{"formula": "heavily doped AlP (F-43m) with 1.56% substitution of Al by Be ([Be] = 3.8×10²⁰ cm⁻³)", "case": "regularly spaced neutral dopants, constrained to the pristine r2SCAN cell, no SO coupling", "xc": "r2SCAN", "remark": "not checked against measurements", "Fermi level position below the VBM in a rigid-band model of the undoped host with the same number of holes [eV]": 0.080, "g(EF) of the undoped host in the rigid-band model at equal hole concentration [per eV per cm³]": 6.9e+21}
{"formula": "CdTe (F-43m) with Sb on 3.12% of the Te sites (4.5×10²⁰ cm⁻³)", "case": "periodic array of neutral dopants, at the undoped r2SCAN+rVV10 lattice, no spin-orbit coupling", "xc": "LAK on r2SCAN geometries", "remark": "not checked against measurements", "Fermi level position below the VBM in a rigid-band model of the undoped host with the same number of holes [eV]": 0.126, "g(EF) of the undoped host in the rigid-band model at equal hole concentration [per eV per cm³]": 5.5e+21}
{"formula": "Zn-substituted Si (Fd-3m, dopant site fraction 3.12%, dopant density 1.5×10²¹ cm⁻³)", "case": "regularly spaced neutral dopants, constrained to the pristine r2SCAN cell, no SO coupling", "xc": "r2SCAN", "remark": "not checked against measurements", "valence band maximum relative to the Fermi level in the undoped crystal with the same hole density and a uniform neutralising background [eV]": 0.597}
{"formula": "GaSb (F-43m) with a substitutional silicon concentration of 1.1×10²¹ cm⁻³ (6.25% of the antimony sublattice)", "case": "periodic dopant array, charge state q = 0, cell fixed to the undoped r2SCAN+rVV10 lattice, no SOC", "xc": "HSE06 on r2SCAN geometries", "remark": "not checked against measurements", "depth of the Fermi level below the VBM [eV]": 0.383, "conduction band edge energy measured from the Fermi level [eV]": 1.190}
{"formula": "AlAs (F-43m) with C on 3.12% of the As sites (6.8×10²⁰ cm⁻³)", "case": "periodic array of neutral dopants, at the undoped r2SCAN lattice, no spin-orbit coupling", "xc": "LAK on r2SCAN geometries", "remark": "not checked against measurements", "depth of the Fermi level below the VBM [eV]": 0.131, "conduction band edge energy measured from the Fermi level [eV]": 2.267}
{"formula": "GaAlAs2 (P-4m2) with Zn on 6.25% of the Al sites (6.8×10²⁰ cm⁻³)", "case": "ordered alloy, periodic array of neutral dopants, at the undoped r2SCAN lattice, no spin-orbit coupling", "xc": "HSE06 on r2SCAN geometries", "remark": "not checked against measurements", "valence band maximum relative to the Fermi level in the undoped crystal with the same hole density and a uniform neutralising background [eV]": 0.200}
{"formula": "2H-WSe2 (P63/mmc) with P on 2.08% of the Se sites (6.7×10²⁰ cm⁻³)", "case": "bulk layered crystal, periodic array of neutral dopants, at the undoped r2SCAN+rVV10 lattice, no spin-orbit coupling", "xc": "HSE06 on r2SCAN+rVV10 geometries", "remark": "not checked against measurements; the sampled k-points may miss some valleys", "depth of the Fermi level below the VBM [eV]": 0.308, "conduction band edge energy measured from the Fermi level [eV]": 1.667}
{"formula": "ZnTe (F-43m) with a substitutional arsenic concentration of 1.1×10²¹ cm⁻³ (6.25% of the tellurium sublattice)", "case": "periodic dopant array, charge state q = 0, cell fixed to the undoped r2SCAN+rVV10 lattice, no SOC", "xc": "r2SCAN", "remark": "not checked against measurements", "valence band maximum relative to the Fermi level in the undoped crystal with the same hole density and a uniform neutralising background [eV]": 0.250}
{"formula": "heavily doped GaSb (F-43m) with 1.56% substitution of Sb by Si ([Si] = 2.7×10²⁰ cm⁻³)", "case": "periodic dopant array, charge state q = 0, cell fixed to the undoped r2SCAN+rVV10 lattice, no SOC", "xc": "r2SCAN", "remark": "not checked against measurements", "valence band maximum relative to the Fermi level in the undoped crystal with the same hole density and a uniform neutralising background [eV]": 0.163}
{"formula": "heavily doped BAs (F-43m) with 1.56% substitution of As by C ([C] = 5.7×10²⁰ cm⁻³)", "case": "regularly spaced neutral dopants, constrained to the pristine r2SCAN cell, no SO coupling", "xc": "HSE06 on r2SCAN geometries", "remark": "not checked against measurements", "valence band maximum relative to the Fermi level in the undoped crystal with the same hole density and a uniform neutralising background [eV]": 0.253}
{"formula": "BP (F-43m) with a substitutional carbon concentration of 1.3×10²¹ cm⁻³ (3.12% of the phosphorus sublattice)", "case": "regularly spaced neutral dopants, constrained to the pristine r2SCAN cell, no SO coupling", "xc": "r2SCAN", "remark": "not checked against measurements", "Fermi level position below the VBM in a rigid-band model of the undoped host with the same number of holes [eV]": 0.357, "g(EF) of the undoped host in the rigid-band model at equal hole concentration [per eV per cm³]": 5.9e+21}
{"formula": "InSb (F-43m) with Mg on 1.56% of the In sites (2.3×10²⁰ cm⁻³)", "case": "periodic array of neutral dopants, at the undoped r2SCAN+rVV10 lattice, no spin-orbit coupling", "xc": "r2SCAN", "remark": "not checked against measurements", "Fermi level position below the VBM in a rigid-band model of the undoped host with the same number of holes [eV]": 0.128, "g(EF) of the undoped host in the rigid-band model at equal hole concentration [per eV per cm³]": 2.7e+21}